DFT results

r2SCAN+U predicts that BaCeCl5 (C2/c) has a mean Bader atomic volume of barium of 26.9 Å^3, a mean Bader atomic volume of cerium of 19.2 Å^3 and a mean Bader atomic volume of chlorine of 29.1 Å^3.

r2SCAN predicts that Al11LaMgO19 (P63mc) has a mean Bader atomic volume of lanthanum of 17.6 Å^3, a mean Bader atomic volume of magnesium of 4.8 Å^3, a mean Bader atomic volume of aluminum of 3.2 Å^3 and a mean Bader atomic volume of oxygen of 12.7 Å^3.

r2SCAN+rVV10 gives Al2AmCl8 (P2/c) a mean Bader atomic volume of aluminum of 4.5 Å^3, a mean Bader atomic volume of americium of 22.8 Å^3 and a mean Bader atomic volume of chlorine of 32.3 Å^3.

r2SCAN+U predicts that Ba2Sr2Fe4O11 (Cmmm) has a mean Bader atomic volume of barium of 20.6 Å^3, a mean Bader atomic volume of strontium of 15.5 Å^3, a mean Bader atomic volume of iron of 8.0 Å^3 and a mean Bader atomic volume of oxygen of 12.6 Å^3.

r2SCAN gives AgCsF6Na (C2) a mean Bader atomic volume of cesium of 37.2 Å^3, a mean Bader atomic volume of sodium of 8.4 Å^3, a mean Bader atomic volume of silver of 11.1 Å^3 and a mean Bader atomic volume of fluorine of 17.4 Å^3.

r2SCAN predicts that O8P2SrZr (P-3m1) has a mean Bader atomic volume of strontium of 17.5 Å^3, a mean Bader atomic volume of zirconium of 10.0 Å^3, a mean Bader atomic volume of phosphorus of 2.7 Å^3 and a mean Bader atomic volume of oxygen of 16.5 Å^3.

r2SCAN gives MgPd6Au5 (Cmmm) a mean Bader atomic volume of magnesium of 5.6 Å^3, a mean Bader atomic volume of palladium of 16.5 Å^3 and a mean Bader atomic volume of gold of 17.9 Å^3.

r2SCAN gives RuTi2 (Cmcm) a mean Bader atomic volume of titanium of 11.7 Å^3 and a mean Bader atomic volume of ruthenium of 22.1 Å^3.

r2SCAN+rVV10 predicts that Hg2USe2 (C2/m) has a mean Bader atomic volume of mercury of 28.5 Å^3, a mean Bader atomic volume of uranium of 21.4 Å^3 and a mean Bader atomic volume of selenium of 31.5 Å^3.

r2SCAN+U predicts that CaMoF6 (R-3) has a mean Bader atomic volume of calcium of 12.0 Å^3, a mean Bader atomic volume of molybdenum of 10.5 Å^3 and a mean Bader atomic volume of fluorine of 17.1 Å^3.

r2SCAN gives CoFe3P4 (Pm) a mean Bader atomic volume of iron of 9.3 Å^3, a mean Bader atomic volume of cobalt of 9.4 Å^3 and a mean Bader atomic volume of phosphorus of 13.3 Å^3.

r2SCAN gives YNi2In3 (P6/mmm) a mean Bader atomic volume of yttrium of 18.2 Å^3, a mean Bader atomic volume of nickel of 16.6 Å^3 and a mean Bader atomic volume of indium of 21.8 Å^3.

r2SCAN+rVV10 predicts that AgCl8H2Np (P-1) has a mean Bader atomic volume of silver of 18.5 Å^3, a mean Bader atomic volume of neptunium of 17.0 Å^3, a mean Bader atomic volume of hydrogen of 4.1 Å^3 and a mean Bader atomic volume of chlorine of 30.5 Å^3.

r2SCAN predicts that AgF6K2Pb (P21/c) has a mean Bader atomic volume of potassium of 20.0 Å^3, a mean Bader atomic volume of silver of 17.1 Å^3, a mean Bader atomic volume of lead of 18.7 Å^3 and a mean Bader atomic volume of fluorine of 16.6 Å^3.

r2SCAN gives IrPtRhV (Pmmm) a mean Bader atomic volume of vanadium of 8.9 Å^3, a mean Bader atomic volume of rhodium of 14.2 Å^3, a mean Bader atomic volume of iridium of 16.4 Å^3 and a mean Bader atomic volume of platinum of 16.4 Å^3.

r2SCAN+U+rVV10 predicts that Br4CoCsNa (P21/m) has a mean Bader atomic volume of cesium of 39.0 Å^3, a mean Bader atomic volume of sodium of 10.4 Å^3, a mean Bader atomic volume of cobalt of 13.4 Å^3 and a mean Bader atomic volume of bromine of 40.9 Å^3.